First-principles data

Q: What does GAM give for a neutral Se vacancy in ThSiSe (I4/mmm) (30-atom cell)?
A: The density of states N(E) averaged over approximately EF ± 0.4 eV is 0.340 states/eV per atom.

Task: estimate the HISS result for the (001) surface of GeO2 (C2/m, #12) (10.6 Å thin film).
Answer: ionization energy 10.43 eV

Q: What does DFT (r2SCAN) give for a neutral sulfur vacancy (V_S) (next to 4 Pb and 2 Sn) in Pb3SnS4 (P-1, #2) (32 atoms per supercell)?
A: The calculated largest energy gap near the Fermi level is 0.305 eV and the calculated energy gap between occupied and unoccupied states is 0.305 eV.

Task: estimate the MACE-MPA-0+D3(BJ) (machine-learned potential) result for In2Ga2AlAs3Sb2 (Cm, #8).
Answer: polycrystalline longitudinal sound velocity 4.058 km s⁻¹, isotropic aggregate VS 2.065 km s⁻¹ and θD from elastic constants 229.0 K

Task: estimate the DFT (r2SCAN) result for Ga2BAs3 (I-4m2, #119).
Answer: lattice parameter a 3.774 Å, unit-cell parameter c 16.44 Å, crystallographic density Dx 5.318 g cm⁻³, nearest-neighbor distance averaged over all atoms 2.299 Å and closest atom–atom distance 2.200 Å

Task: estimate the hybrid DFT (HSE06) result for a neutral N interstitial in Mg4La2PdAu (Amm2) (32-atom cell).
Answer: density of states N(E) averaged over approximately EF ± 0.4 eV 0.471 states/eV per atom

Task: estimate the hybrid DFT (HSE06) result for SrIrSi (P4/nmm, #129).
Answer: density of states N(E) averaged over approximately EF ± 0.4 eV 0.407 states/eV per atom

Task: estimate the DFT (r2SCAN) result for the (11-20) surface of Mo2CoNi2Si4 (P-3m1, #164) (7.5 Å thin film).
Answer: surface energy 1.94 J/m2

Q: What does DFT-PBEsol give for a (100) film of RuAl8 (about 13 Å thick ({110} on the underlying cubic axes), with Ti for the outermost Al)?
A: The density of states N(E) averaged over approximately EF ± 0.2 eV is 0.839 states/eV per atom, the electron spin polarization in an energy window around EF is -1.61 % and the maximum site-projected spin moment is 0.269 Bohr magnetons.

Task: estimate the DFT (r2SCAN) result for molybdenum replacing ruthenium (Mo_Ru) in WC-type RuB (1-in-18 replacement).
Answer: density of states N(E) averaged over approximately EF ± 0.4 eV 0.319 states/eV per atom

Task: estimate the r²SCAN+D3(BJ) result for a two-dimensional (2D) nanosheet of Ti2SiAsTe2 (P-4m2, #115) (3-layer).
Answer: calculated band-gap energy 0.00 eV

Q: What does GAM give for Au4In4Te3Se5 (P1)?
A: The mean atomic volume is 35.3 Å³/atom.